Computed values

## Hf0.5Zr0.5O2 in the polar orthorhombic Pca2_1 structure doped with Si at 3.12% of cation sites and containing uncompensated O vacancies at 3.12% of O sites, zero stress, single Zr16Hf15SiO62 SQS, homogeneous polarization switching via the tetragonal phase
r²SCAN results
remark: not checked against measurements
switching barrier E_b: 36.1 meV per formula unit
energy offset of the reversed-polarization state from the starting state, without dopant migration: 16.2 meV per formula unit
spontaneous polarisation along c, taken as half the switched charge: 48.9 μC/cm²

## (Mg, Sb) co-doped rutile TiO2 with 1 Mg and 2 Sb on Ti sites in 16 formula units, minimum-energy configuration among those tried, full stress relaxation, space group 42, ideal-rutile a ≤ b
DFT-LDA results
remark: the same calculation in PBEsol on the r2SCAN+rVV10 structure missed its lab check; the rutile cell can't hold a distortion that may lower it
high-frequency dielectric constant along a: 6.50
ion-clamped dielectric constant along b: 6.50
optical dielectric constant along the c axis: 7.72

## amorphous 3:2:1 indium-gallium-zinc oxide, O atom (bonded to 3 In and 1 Zn at 2.12 to 2.24 Å), quenched sample no. 4, free of defects
r²SCAN with semicore states results
remark: such values missed their lab check; a learned potential made the glass
¹⁷O quadrupolar coupling constant C_Q: 3.27 MHz

## m-HfO2(-111) fluorinated to 18.3 F per nm², reaction Hf* + 4 F* + 2 H2(g) → Hf vacancy + HfH2F2(g) + 2 HF(g) at a top Hf atom (originally bonded to 6 F; already out on the surface, 6.3 Å from its lattice site), with surface reconstruction, 1.31 nm² surface cell
HSE06-D3(BJ)//r²SCAN+rVV10 results
remark: r2SCAN+rVV10 missed its lab check on which materials etch; the surface has many rebuilt forms, and lower ones may exist; the surface is metastable, as it has a lower form
net reaction energy per atom removed: 6.56 eV

## Ag(111) (clean surface), ordered monolayer of the amine C12H27N (R-NH2 → RNH2*, R = dodecyl), packing density 5.56 molecules/nm², 2 per supercell
optB88-vdW on rev-vdW-DF2 geometries results
remark: this kind of calculation missed its lab check; such changes were mostly too negative; noisy by about 0.05 eV; not every molecule is bonded to the surface
work function shift ΔΦ on coating: -1.77 eV

## BAs (#216), tensile loading in the [211] direction, uniaxial stress state
r²SCAN results
remark: on a coarse k-mesh that may miss the band edges
E_g at σ_max(r2SCAN): 0.32 eV

## ScN (#225), tensile loading in the [111] direction, uniaxial stress state
r²SCAN results
remark: on a k-mesh that may miss the band edges; past the first instability in r2SCAN
computed band gap at 10% tensile strain: 0.09 eV
computed band gap at 12.5% tensile strain: 0.00 eV
computed band gap at 15% tensile strain: 0.00 eV
computed band gap at 17.5% tensile strain: 0.00 eV
computed band gap at 20% tensile strain: 0.00 eV
computed band gap at 22.5% tensile strain: 0.00 eV

## a-SiCN:H with 21 at.% H (modeled as Si46N32C26H28), reaction Si-N + H2 → Si-H + H-N of one molecule with one Si-N bond, a single 1.74 Å bond taken as typical, Si under attack has 2 Si–N and 2 Si–C bonds, leaving N bridges 3 Si with angles of 90° and 129° to the attacked bond
rev-vdW-DF2 on r²SCAN+rVV10 geometries results
remark: barely checked against measurements; the glass is a bond-switching model; other bonds change too; this glass's gap and easiest reactions may be those of defects; probably about 0.2 eV too low, to judge by coupled cluster on molecules; the highest of 2 saddles; the attacked bond doesn't fully break
transition-state energy relative to the gas-phase molecule and pristine glass: 2.39 eV
reaction barrier measured from the molecule's most stable state beside the bond: 0.85 eV

## wurtzite GaN (P63mc), Fe on Ga's site next to In on Ga's site, net spin 5 μB at charge 0 and 4 μB at charge -1, in a metastable form at charge -1
HSE results
remark: such barriers missed their lab check, and real ones can be far lower
classical thermal barrier for electron capture from the 1D configuration-coordinate model, starting charge state 0: 0.00 eV
electron capture barrier from Marcus theory (initial charge state 0): 0.00 eV
hole capture barrier E_b (classical, CCD, initial charge state q = -1): 2.24 eV
E_b (Marcus), hole capture, q = -1: 2.26 eV

## extra Sn atom in porous organosilicate glass (SiCOH) with two methyl groups to three Si, midgap Fermi level
r²SCAN results
remark: not checked against measurements; the glass is a bond-switching model; a higher charge may be more stable; no lower charge was tried
thermodynamically stable charge state: 0.00 e

## adsorbed PH3 on clean NiO(100), undissociated, 0.73 molecules/nm²
r²SCAN+rVV10 results
remark: no Hubbard U
net Bader charge of the adsorbate: 0.12 e
vacuum-level change caused by the adsorbate: -0.41 eV
magnitude of the net Hirshfeld spin moment on the adsorbate: 0.07 Bohr magnetons

## zinc-blende AlAs (F-43m), C on As's site next to Te on As's site, charge 0, Cs symmetry, local vibrational mode: the 5th highest of 13 found about its light atoms, mostly of atoms other than the defect's C, in a phonon gap
r²SCAN results
remark: its lab check passed, but had no case like this; further local modes may be missing
harmonic vibrational frequency: 317 cm^-1

## amorphous 2:1:1 indium-gallium-zinc oxide, Ga atom (bonded to 4 O; 2.72 Å from the defect) at an O vacancy (charge +2; the missing O was bonded to 2 Ga and 1 Zn; nearest metals Ga at 1.8 Å, Zn at 1.9 Å, Ga at 2.7 Å, Ga at 2.7 Å and Ga at 3.4 Å)
HSE06 on r²SCAN geometries results
remark: such values missed their lab check; a learned potential made the glass
⁷¹Ga quadrupole coupling C_Q (eQV_zz/h): 33.3 MHz

## amorphous indium zinc oxide with an atomic In:Zn ratio of 5:1, In atom (bonded to 4 O; 3.77 Å from the defect) at interstitial H (charge +1; as a hydroxyl; nearest metals Zn at 2.3 Å, In at 2.4 Å, In at 2.4 Å, In at 2.6 Å and In at 3.7 Å)
LAK on r²SCAN geometries results
remark: such values missed their lab check, which had only other elements; a learned potential made the glass
¹¹⁵In quadrupole coupling C_Q (eQV_zz/h): 182 MHz

## thermal ALD of ZrSi2 on Si-terminated ZrSi2(021) (axes c < a < b) from Zr(CH3O)(MeCp)2(CH3), then SiH3CH3, doses: 10 Pa for 2 s then 100 Pa for 10 s, with 5 s purges
a mean-field microkinetic model on RPBE//rev-vdW-DF2 (worse than guessing on published processes) results
remark: this model missed its lab check; the model has no sink for the precursor's carbon, so any that stays limits growth; no growth of ZrSi2; that may be false, as this functional puts deposition too far uphill
net Si deposition per ALD cycle at 100 °C: 0.00 atoms/nm²
net Zr deposition per ALD cycle at 100 °C: 0.00 atoms/nm²
net Si deposition per ALD cycle at 200 °C: 0.00 atoms/nm²
net Zr deposition per ALD cycle at 200 °C: 0.00 atoms/nm²

## (110) surface of germanium with every outermost atom terminated by a single hydrogen atom, etch step (*Ge)(*GeH)2Ge(OH) + H2O(g) + NH3(g) → (*GeH)2Ge(OH)2 + *GeH + NH3(g) (H2O breaking the Ge-Ge back bond, with NH3 as the proton's relay), periodic slab with a lateral area of 1.36 nm²
r²SCAN+rVV10 results
equilibrium length of the product's new Ge-O bond: 1.80 angstrom
equilibrium length of the product's new Ge-H bond: 1.54 angstrom

## bare Cu(111), C atom (bonded to 3 H and Si; one of 2 alike) of intact adsorbed SiMe2(OMe)2, coverage 1.14 per nm²
r²SCAN+rVV10 results
shortest C–H bond: 1.09 angstrom
maximum bond distance r_max(C–H): 1.10 angstrom
bonded C–Si distance: 1.85 angstrom
z − z(top heavy atom of the adsorbate-free surface): 3.6 angstrom

## H-terminated 4H-SiC(0001) (one H per surface Si atom), etch step (*C)3Si• + BCl3(g) → (*C)3SiCl + BCl2(g) (the dangling bond taking Cl from BCl3), periodic slab with a lateral area of 0.98 nm²
r²SCAN+rVV10 results
remark: on the hexagonally stacked one of this polytype's two terraces
computed energy gap E_g of the thin slab with its surface states prior to the reaction: 1.74 eV
computed gap between the highest occupied and lowest unoccupied levels of the thin slab at the TS, including surface states: 0.79 eV
computed E_g (thin slab with surface states, after the step, any gaseous product desorbed): 2.82 eV

## Pt (Fm-3m), B step (close-packed, with a triangular microfacet) on the (111) surface, unreconstructed, one layer high, from the vicinal (553) surface with terraces 10.4 Å wide, mean over the Pt atoms with 9 neighbours within 3.32 Å
GGA-PBEsol results
outward relaxation perpendicular to the vicinal surface relative to the bulk-terminated position: 0.00 angstrom
average relative bond-length change Δd/d_bulk: -0.9 %
occupied d-band center relative to the Fermi level: -2.83 eV

## oxidative addition RhCl(CO)(g) + H2S(g) → RhH(SH)Cl(CO)(g)
PW6B95-D3(BJ)//ωB97X-D3(BJ) results
remark: the same calculation in ωB97M-V missed its lab check on activation energies
298 K activation enthalpy for the triplet channel measured from the separated-reactant asymptote: 29.4 kJ mol⁻¹

## adsorbate-free W (110) facet, surface W atom (bonded to 10 W, and to Si of the adsorbate; level with the adsorbate-free surface's top heavy atom; W-W 2.65 to 3.28 Å, W-adsorbate Si 2.42 Å) beside reacted SiI4 (split into Si (on W) and 4 × I (on W)), surface coverage 0.88 nm⁻²
PBEsol ΔSCF on r²SCAN+rVV10 geometries results
remark: its lab check passed, but had no case like this; other products may be lower
binding energy of the W 4f7/2 photoemission line (zero at the Fermi level, calibrated using one measured line): 31.02 eV
W 4f7/2 CLS relative to the substrate component: -0.37 eV

## amorphous Ga-Zn oxide (Ga:Zn = 1:1), O atom (bonded to 2 Ga and 1 Zn; 3.31 Å from the defect) at interstitial H (charge -1; as a hydroxyl; nearest metals Zn at 2.4 Å, Zn at 2.5 Å, Ga at 2.6 Å, Ga at 2.8 Å and Zn at 3.0 Å)
r²SCAN results
remark: not checked against measurements; a learned potential made the glass; metals trap two of the electrons; includes a lasting rearrangement of the glass; without the cell's charged background, about 0.2 eV higher per unit of positive charge; with the core hole its sign may differ
initial-state chemical shift of the O 1s binding energy from its mean in the defect-free film: -0.15 eV
initial-state contribution to the O 1s binding energy shift, referenced to the same atom with no defect present: -0.57 eV

## adsorbed CHC on Ir(111) with preadsorbed C at 3.9 atoms/nm², simulation cell of 1.03 nm² in the surface plane
RPBE//rev-vdW-DF2 results
remark: the same calculation in rev-vdW-DF2 missed its lab check on clean surfaces; the layer rearranges into a higher form than its reference, and a lower one may exist; the search may have missed a lower arrangement of the layer
E_f (vs. CH4(g), H2(g)): 3.93 eV
coverage-induced change in adsorption energy from the clean surface (positive if weaker): 0.72 eV

## Hf-N bond-breaking reaction in wet etching of an oxidized hafnium nitride surface (modeled as the cluster Hf(OH)3-NH2) by aqueous HF2⁻, microsolvated by 3 extra waters, 1 mol/L etchant, metal binds the entering ligand first
ωB97M-V/SMD//B3LYP-D4 results
remark: this method missed its lab check; includes the metal's uptake of water; the metal may hold too few waters
free energy of the pre-reaction complex with respect to the isolated reactants at 25 °C: -112.5 kJ mol⁻¹
Gibbs free energy of the first transition state (Hf-F bond formation) relative to the separated reactants at 25 °C: -79.6 kJ mol⁻¹
Gibbs free energy at 25 °C of intermediate Int1 (after the metal binds a new ligand other than water, before bond cleavage) referenced to the infinitely separated reactants: -152.8 kJ mol⁻¹
ΔG of TS2 vs. separated reactants (Hf–F formation, 25 °C): -123.7 kJ mol⁻¹
Gibbs free energy of the second intermediate (bond intact, new non-water ligand on the metal) relative to the separated reactants at 25 °C: -183.8 kJ mol⁻¹
Gibbs energy ΔG of the Hf–N bond-breaking transition state TS3 at 25 °C referenced to infinitely separated reactants: -130.8 kJ mol⁻¹